First-principles data

Experimentally, unstrained NbO (NaCl type, Pm-3m) has a band gap of 0 eV (a metal, no gap). NbO (Pm-3m) (+4.5% shear strain between [001] and [110]) was studied in OFR2, where its calculated electronic band gap equals 0.00 eV.